Relaxed structures from a DFT study of SiCl4 adsorbed on Co/Si-terminated CoSi(100) precovered with 13.7 Si per nm²

They can include metastable forms and reference structures, such as a clean host or a free molecule. Learned potentials proposed many of the starting structures, and made any amorphous part.

A slab (Cl4Co48Si65), relaxed in rev-vdW-DF2 with the first 48 atoms held:
117
Lattice="12.4992 0 0 -3.1248 9.3744 0 0 0 27.5" pbc="T T F"
Co 0 2.219 6
Co 6.25 2.219 6
Co 3.125 5.344 6
Co 9.374 5.344 6
Co 0 8.469 6
Co 6.25 8.469 6
Si 0.983 0 6.055
Si 7.232 0 6.055
Si 4.107 3.125 6.055
Si 10.357 3.125 6.055
Si 0.983 6.25 6.055
Si 7.232 6.25 6.055
Si 4.687 0.58 6.874
Si 10.937 0.58 6.874
Co 2.468 1.562 6.929
Co 8.718 1.562 6.929
Si 1.562 3.704 6.874
Si 7.812 3.704 6.874
Co -0.657 4.687 6.929
Co 5.593 4.687 6.929
Si -1.562 6.829 6.874
Si 4.687 6.829 6.874
Co 2.468 7.812 6.929
Co 8.718 7.812 6.929
Co 4.687 2.468 8.21
Co 10.937 2.468 8.21
Co 1.562 5.593 8.21
Co 7.812 5.593 8.21
Co -1.562 8.718 8.21
Co 4.687 8.718 8.21
Si 0.58 1.562 8.264
Si 6.829 1.562 8.264
Si 3.704 4.687 8.264
Si 9.954 4.687 8.264
Si 0.58 7.812 8.264
Si 6.829 7.812 8.264
Co 5.344 0 9.138
Co 11.594 0 9.138
Si 3.125 0.983 9.084
Si 9.374 0.983 9.084
Co 2.219 3.125 9.138
Co 8.469 3.125 9.138
Si 0 4.107 9.084
Si 6.25 4.107 9.084
Co -0.906 6.25 9.138
Co 5.344 6.25 9.138
Si 3.125 7.232 9.084
Si 9.374 7.232 9.084
Co 0.011 2.221 10.405
Co 6.267 2.221 10.406
Co 3.124 5.334 10.437
Co 9.371 5.336 10.434
Co -0.006 8.46 10.43
Co 6.243 8.455 10.43
Si 0.985 0.014 10.504
Si 7.237 0.011 10.506
Si 4.12 3.126 10.471
Si 10.362 3.135 10.481
Si 0.98 6.242 10.486
Si 7.231 6.24 10.48
Si 4.694 0.584 11.26
Si 10.94 0.588 11.263
Si 1.556 3.689 11.297
Si 7.809 3.68 11.305
Co -0.652 4.704 11.347
Si 4.682 6.846 11.298
Si -1.573 6.855 11.293
Co 2.492 7.806 11.308
Co 8.736 7.8 11.31
Co 2.447 1.576 11.36
Co 8.695 1.572 11.374
Co 5.608 4.698 11.353
Co 4.722 2.452 12.583
Co 10.962 2.465 12.586
Si 3.736 4.612 12.683
Co 1.522 5.502 12.653
Co 7.804 5.493 12.663
Si 0.609 7.761 12.729
Si 6.844 7.757 12.721
Co 4.721 8.745 12.73
Co -1.533 8.771 12.722
Si 0.592 1.607 12.844
Si 9.993 4.641 12.753
Si 6.855 1.589 12.857
Si 3.234 0.921 13.446
Co 2.219 9.281 13.441
Co 8.471 9.269 13.425
Si 9.489 0.923 13.461
Co -0.963 6.296 13.497
Si 9.331 7.139 13.457
Si 3.08 7.181 13.46
Si 6.186 4.037 13.592
Si -0.03 4.066 13.588
Co 5.286 6.284 13.552
Co 2.265 3.084 13.687
Co 8.478 3.109 13.725
Si 2.735 5.226 14.827
Si 8.383 5.229 14.924
Si -0.86 7.933 15.114
Si 0.45 0.118 15.208
Si 5.42 7.909 15.154
Si 3.548 9.371 15.257
Si 1.117 9.317 15.535
Si 7.388 9.301 15.528
Si 9.731 2.207 15.618
Si 3.461 2.26 15.61
Si -1.859 5.798 15.636
Si 7.427 2.217 15.692
Si 1.154 2.376 15.691
Si -0.867 3.639 15.813
Si 6.147 5.703 15.763
Si 5.463 3.501 15.926
Cl 1.633 6.642 18.169
Cl -0.812 8.823 18.795
Cl 5.486 0.325 19.285
Si 1.026 8.161 19.386
Cl 0.912 7.493 21.305

A slab (Cl4Co48Si65), relaxed in rev-vdW-DF2 with the first 48 atoms held:
117
Lattice="12.4992 0 0 -3.1248 9.3744 0 0 0 27.5" pbc="T T F"
Co 0 2.219 6
Co 6.25 2.219 6
Co 3.125 5.344 6
Co 9.374 5.344 6
Co 0 8.469 6
Co 6.25 8.469 6
Si 0.983 0 6.055
Si 7.232 0 6.055
Si 4.107 3.125 6.055
Si 10.357 3.125 6.055
Si 0.983 6.25 6.055
Si 7.232 6.25 6.055
Si 4.687 0.58 6.874
Si 10.937 0.58 6.874
Co 2.468 1.562 6.929
Co 8.718 1.562 6.929
Si 1.562 3.704 6.874
Si 7.812 3.704 6.874
Co -0.657 4.687 6.929
Co 5.593 4.687 6.929
Si -1.562 6.829 6.874
Si 4.687 6.829 6.874
Co 2.468 7.812 6.929
Co 8.718 7.812 6.929
Co 4.687 2.468 8.21
Co 10.937 2.468 8.21
Co 1.562 5.593 8.21
Co 7.812 5.593 8.21
Co -1.562 8.718 8.21
Co 4.687 8.718 8.21
Si 0.58 1.562 8.264
Si 6.829 1.562 8.264
Si 3.704 4.687 8.264
Si 9.954 4.687 8.264
Si 0.58 7.812 8.264
Si 6.829 7.812 8.264
Co 5.344 0 9.138
Co 11.594 0 9.138
Si 3.125 0.983 9.084
Si 9.374 0.983 9.084
Co 2.219 3.125 9.138
Co 8.469 3.125 9.138
Si 0 4.107 9.084
Si 6.25 4.107 9.084
Co -0.906 6.25 9.138
Co 5.344 6.25 9.138
Si 3.125 7.232 9.084
Si 9.374 7.232 9.084
Co 0.012 2.221 10.406
Co 6.267 2.22 10.406
Co 3.124 5.334 10.437
Co 9.372 5.335 10.434
Co -0.005 8.461 10.432
Co 6.243 8.455 10.428
Si 0.986 0.013 10.506
Si 7.237 0.012 10.504
Si 4.119 3.126 10.472
Si 10.363 3.135 10.482
Si 0.98 6.243 10.486
Si 7.231 6.239 10.478
Si 4.696 0.584 11.263
Si 10.939 0.589 11.26
Si 1.558 3.69 11.297
Si 7.808 3.68 11.305
Co -0.651 4.705 11.348
Si 4.681 6.845 11.296
Si -1.572 6.857 11.294
Co 2.491 7.808 11.311
Co 8.738 7.797 11.306
Co 2.448 1.575 11.363
Co 8.696 1.573 11.371
Co 5.607 4.697 11.352
Co 4.722 2.451 12.582
Co 10.963 2.466 12.589
Si 3.737 4.614 12.688
Co 1.523 5.502 12.654
Co 7.804 5.493 12.66
Si 0.611 7.762 12.734
Si 6.844 7.756 12.715
Co 4.719 8.742 12.72
Co -1.529 8.775 12.732
Si 0.595 1.609 12.842
Si 9.993 4.642 12.751
Si 6.854 1.587 12.859
Co 8.471 9.27 13.411
Si 3.241 0.921 13.453
Si 9.484 0.923 13.453
Co -0.961 6.297 13.498
Co 5.286 6.284 13.548
Si 9.331 7.139 13.455
Si 3.083 7.181 13.463
Co 2.221 9.28 13.453
Si 6.186 4.037 13.591
Si -0.028 4.069 13.587
Co 2.268 3.085 13.69
Co 8.477 3.111 13.722
Si 2.721 5.23 14.833
Si 8.383 5.231 14.921
Si -0.856 7.923 15.128
Si 5.421 7.911 15.145
Si 0.462 0.116 15.183
Si 3.546 9.371 15.274
Si 7.387 9.302 15.497
Si 9.73 2.203 15.612
Si 3.466 2.261 15.613
Si -1.855 5.787 15.631
Si 1.122 9.313 15.562
Si 7.429 2.219 15.692
Si 1.158 2.369 15.689
Si -0.866 3.627 15.807
Si 6.15 5.708 15.762
Si 5.467 3.506 15.926
Cl 8.585 7.299 18.535
Cl 5.702 8.951 18.846
Cl 11.72 1.221 19.04
Si 7.639 8.844 19.471
Cl 7.68 8.539 21.482

A slab (Cl4Co48Si65), relaxed in rev-vdW-DF2 with the first 48 atoms held:
117
Lattice="12.4992 0 0 -3.1248 9.3744 0 0 0 27.5" pbc="T T F"
Co 0 2.219 6
Co 6.25 2.219 6
Co 3.125 5.344 6
Co 9.374 5.344 6
Co 0 8.469 6
Co 6.25 8.469 6
Si 0.983 0 6.055
Si 7.232 0 6.055
Si 4.107 3.125 6.055
Si 10.357 3.125 6.055
Si 0.983 6.25 6.055
Si 7.232 6.25 6.055
Si 4.687 0.58 6.874
Si 10.937 0.58 6.874
Co 2.468 1.562 6.929
Co 8.718 1.562 6.929
Si 1.562 3.704 6.874
Si 7.812 3.704 6.874
Co -0.657 4.687 6.929
Co 5.593 4.687 6.929
Si -1.562 6.829 6.874
Si 4.687 6.829 6.874
Co 2.468 7.812 6.929
Co 8.718 7.812 6.929
Co 4.687 2.468 8.21
Co 10.937 2.468 8.21
Co 1.562 5.593 8.21
Co 7.812 5.593 8.21
Co -1.562 8.718 8.21
Co 4.687 8.718 8.21
Si 0.58 1.562 8.264
Si 6.829 1.562 8.264
Si 3.704 4.687 8.264
Si 9.954 4.687 8.264
Si 0.58 7.812 8.264
Si 6.829 7.812 8.264
Co 5.344 0 9.138
Co 11.594 0 9.138
Si 3.125 0.983 9.084
Si 9.374 0.983 9.084
Co 2.219 3.125 9.138
Co 8.469 3.125 9.138
Si 0 4.107 9.084
Si 6.25 4.107 9.084
Co -0.906 6.25 9.138
Co 5.344 6.25 9.138
Si 3.125 7.232 9.084
Si 9.374 7.232 9.084
Co 0.012 2.221 10.406
Co 6.267 2.22 10.406
Co 3.124 5.334 10.437
Co 9.372 5.335 10.434
Co -0.005 8.461 10.432
Co 6.243 8.455 10.428
Si 0.986 0.013 10.506
Si 7.237 0.012 10.504
Si 4.119 3.126 10.472
Si 10.363 3.135 10.482
Si 0.98 6.243 10.486
Si 7.231 6.239 10.478
Si 4.696 0.584 11.263
Si 10.938 0.589 11.26
Si 1.557 3.69 11.297
Si 7.808 3.68 11.305
Co -0.651 4.705 11.348
Si 4.681 6.845 11.296
Si -1.572 6.857 11.294
Co 2.49 7.808 11.311
Co 8.738 7.797 11.306
Co 2.448 1.575 11.363
Co 8.695 1.573 11.371
Co 5.607 4.697 11.352
Co 4.722 2.451 12.582
Co 10.963 2.466 12.589
Si 3.737 4.614 12.688
Co 1.523 5.502 12.654
Co 7.804 5.494 12.66
Si 0.611 7.763 12.734
Si 6.844 7.756 12.715
Co 4.719 8.742 12.72
Co -1.529 8.775 12.732
Si 0.595 1.61 12.842
Si 9.993 4.642 12.751
Si 6.854 1.587 12.859
Co 8.471 9.27 13.411
Si 3.24 0.921 13.453
Si 9.483 0.923 13.453
Co -0.961 6.297 13.498
Co 5.286 6.284 13.548
Si 9.331 7.139 13.455
Si 3.082 7.181 13.463
Co 2.221 9.28 13.453
Si 6.186 4.037 13.591
Si -0.028 4.069 13.587
Co 2.268 3.085 13.69
Co 8.476 3.112 13.722
Si 2.721 5.231 14.833
Si 8.383 5.232 14.921
Si -0.857 7.924 15.127
Si 5.42 7.911 15.144
Si 0.462 0.116 15.184
Si 3.546 9.371 15.274
Si 7.386 9.302 15.496
Si 9.73 2.204 15.611
Si 3.465 2.261 15.613
Si -1.856 5.787 15.631
Si 1.122 9.313 15.562
Si 7.429 2.22 15.692
Si 1.157 2.37 15.689
Si -0.866 3.628 15.807
Si 6.15 5.709 15.762
Si 5.466 3.506 15.925
Cl 8.582 7.33 18.541
Cl 5.668 8.93 18.84
Cl 11.657 1.252 19.039
Si 7.606 8.86 19.471
Cl 7.647 8.559 21.483

A slab (Cl4Co48Si65), relaxed in rev-vdW-DF2 with the first 48 atoms held:
117
Lattice="12.4992 0 0 -3.1248 9.3744 0 0 0 27.5" pbc="T T F"
Co 0 2.219 6
Co 6.25 2.219 6
Co 3.125 5.344 6
Co 9.374 5.344 6
Co 0 8.469 6
Co 6.25 8.469 6
Si 0.983 0 6.055
Si 7.232 0 6.055
Si 4.107 3.125 6.055
Si 10.357 3.125 6.055
Si 0.983 6.25 6.055
Si 7.232 6.25 6.055
Si 4.687 0.58 6.874
Si 10.937 0.58 6.874
Co 2.468 1.562 6.929
Co 8.718 1.562 6.929
Si 1.562 3.704 6.874
Si 7.812 3.704 6.874
Co -0.657 4.687 6.929
Co 5.593 4.687 6.929
Si -1.562 6.829 6.874
Si 4.687 6.829 6.874
Co 2.468 7.812 6.929
Co 8.718 7.812 6.929
Co 4.687 2.468 8.21
Co 10.937 2.468 8.21
Co 1.562 5.593 8.21
Co 7.812 5.593 8.21
Co -1.562 8.718 8.21
Co 4.687 8.718 8.21
Si 0.58 1.562 8.264
Si 6.829 1.562 8.264
Si 3.704 4.687 8.264
Si 9.954 4.687 8.264
Si 0.58 7.812 8.264
Si 6.829 7.812 8.264
Co 5.344 0 9.138
Co 11.594 0 9.138
Si 3.125 0.983 9.084
Si 9.374 0.983 9.084
Co 2.219 3.125 9.138
Co 8.469 3.125 9.138
Si 0 4.107 9.084
Si 6.25 4.107 9.084
Co -0.906 6.25 9.138
Co 5.344 6.25 9.138
Si 3.125 7.232 9.084
Si 9.374 7.232 9.084
Co 0.012 2.222 10.406
Co 6.266 2.22 10.406
Co 3.123 5.334 10.437
Co 9.372 5.336 10.434
Co -0.005 8.461 10.431
Co 6.243 8.455 10.428
Si 0.986 0.014 10.505
Si 7.237 0.012 10.505
Si 4.119 3.125 10.472
Si 10.363 3.135 10.481
Si 0.98 6.242 10.486
Si 7.231 6.24 10.478
Si 4.695 0.584 11.262
Si 10.94 0.588 11.262
Si 1.557 3.689 11.298
Si 7.809 3.679 11.303
Co -0.651 4.705 11.348
Si 4.681 6.846 11.296
Si -1.572 6.856 11.293
Co 2.492 7.807 11.31
Co 8.738 7.8 11.308
Co 2.448 1.575 11.362
Co 8.696 1.571 11.374
Co 5.608 4.697 11.351
Co 4.721 2.451 12.585
Co 10.962 2.465 12.586
Si 3.736 4.614 12.685
Co 1.523 5.502 12.655
Co 7.805 5.493 12.658
Si 0.61 7.762 12.731
Si 6.845 7.757 12.716
Co 4.721 8.744 12.725
Co -1.53 8.773 12.727
Si 0.593 1.608 12.844
Si 9.993 4.641 12.752
Si 6.854 1.587 12.859
Co 2.218 9.281 13.448
Co 8.47 9.269 13.423
Si 3.238 0.92 13.452
Si 9.489 0.921 13.46
Co -0.963 6.297 13.497
Co 5.287 6.286 13.546
Si 9.33 7.139 13.455
Si 3.08 7.183 13.462
Si 6.188 4.038 13.587
Si -0.029 4.067 13.588
Co 2.264 3.086 13.69
Co 8.479 3.107 13.722
Si 2.739 5.233 14.832
Si 8.376 5.227 14.919
Si -0.861 7.931 15.117
Si 5.422 7.915 15.136
Si 0.454 0.12 15.2
Si 3.546 9.37 15.265
Si 7.389 9.3 15.527
Si 9.728 2.203 15.617
Si 3.46 2.256 15.608
Si -1.867 5.793 15.626
Si 1.12 9.311 15.558
Si 7.426 2.217 15.69
Si 1.153 2.376 15.692
Si -0.872 3.635 15.809
Si 6.144 5.705 15.759
Si 5.461 3.502 15.91
Cl 0.806 6.373 18.257
Cl 3.943 7.397 18.725
Cl 3.176 4.168 19.015
Si 2.517 6.072 19.324
Cl 2.132 6.339 21.305

A slab (Cl4Co48Si65), relaxed in rev-vdW-DF2 with the first 48 atoms held:
117
Lattice="12.4992 0 0 -3.1248 9.3744 0 0 0 27.5" pbc="T T F"
Co 0 2.219 6
Co 6.25 2.219 6
Co 3.125 5.344 6
Co 9.374 5.344 6
Co 0 8.469 6
Co 6.25 8.469 6
Si 0.983 0 6.055
Si 7.232 0 6.055
Si 4.107 3.125 6.055
Si 10.357 3.125 6.055
Si 0.983 6.25 6.055
Si 7.232 6.25 6.055
Si 4.687 0.58 6.874
Si 10.937 0.58 6.874
Co 2.468 1.562 6.929
Co 8.718 1.562 6.929
Si 1.562 3.704 6.874
Si 7.812 3.704 6.874
Co -0.657 4.687 6.929
Co 5.593 4.687 6.929
Si -1.562 6.829 6.874
Si 4.687 6.829 6.874
Co 2.468 7.812 6.929
Co 8.718 7.812 6.929
Co 4.687 2.468 8.21
Co 10.937 2.468 8.21
Co 1.562 5.593 8.21
Co 7.812 5.593 8.21
Co -1.562 8.718 8.21
Co 4.687 8.718 8.21
Si 0.58 1.562 8.264
Si 6.829 1.562 8.264
Si 3.704 4.687 8.264
Si 9.954 4.687 8.264
Si 0.58 7.812 8.264
Si 6.829 7.812 8.264
Co 5.344 0 9.138
Co 11.594 0 9.138
Si 3.125 0.983 9.084
Si 9.374 0.983 9.084
Co 2.219 3.125 9.138
Co 8.469 3.125 9.138
Si 0 4.107 9.084
Si 6.25 4.107 9.084
Co -0.906 6.25 9.138
Co 5.344 6.25 9.138
Si 3.125 7.232 9.084
Si 9.374 7.232 9.084
Co 0.011 2.221 10.405
Co 6.267 2.22 10.406
Co 3.124 5.334 10.437
Co 9.371 5.336 10.434
Co -0.006 8.46 10.43
Co 6.243 8.455 10.43
Si 0.985 0.014 10.504
Si 7.237 0.011 10.506
Si 4.12 3.126 10.471
Si 10.362 3.135 10.481
Si 0.98 6.242 10.486
Si 7.231 6.24 10.479
Si 4.694 0.584 11.26
Si 10.939 0.588 11.263
Si 1.556 3.689 11.297
Si 7.809 3.68 11.305
Co -0.651 4.704 11.347
Si 4.682 6.846 11.298
Si -1.573 6.855 11.293
Co 2.492 7.806 11.309
Co 8.736 7.8 11.309
Co 2.447 1.575 11.36
Co 8.695 1.572 11.374
Co 5.608 4.698 11.352
Co 4.721 2.451 12.582
Co 10.962 2.465 12.586
Si 3.736 4.612 12.683
Co 1.522 5.502 12.654
Co 7.804 5.493 12.662
Si 0.609 7.761 12.729
Si 6.844 7.757 12.72
Co 4.72 8.745 12.73
Co -1.533 8.771 12.722
Si 0.592 1.607 12.844
Si 9.993 4.641 12.752
Si 6.854 1.588 12.858
Si 3.235 0.921 13.447
Co 2.219 9.281 13.442
Co 8.47 9.269 13.425
Si 9.489 0.923 13.461
Co -0.963 6.296 13.496
Si 9.33 7.139 13.456
Si 3.08 7.181 13.46
Si 6.186 4.036 13.592
Si -0.03 4.066 13.589
Co 5.286 6.284 13.552
Co 2.265 3.084 13.688
Co 8.478 3.109 13.725
Si 2.737 5.227 14.827
Si 8.382 5.229 14.923
Si -0.861 7.933 15.113
Si 0.449 0.118 15.208
Si 5.42 7.909 15.153
Si 3.547 9.371 15.259
Si 1.116 9.317 15.538
Si 7.387 9.301 15.527
Si 9.73 2.207 15.617
Si 3.46 2.26 15.612
Si -1.859 5.798 15.635
Si 7.427 2.217 15.692
Si 1.153 2.376 15.692
Si -0.868 3.639 15.814
Si 6.147 5.703 15.763
Si 5.462 3.501 15.924
Cl 1.541 6.599 18.157
Cl -0.908 8.779 18.779
Cl 5.384 0.257 19.339
Si 0.916 8.098 19.39
Cl 0.764 7.394 21.293
